monoclinic Sc4AlSiNO8 in P2_1/c, No. 14; AK13 (remark: doubtful); hole conductivity effective mass (directional harmonic mean): 4.649 m_0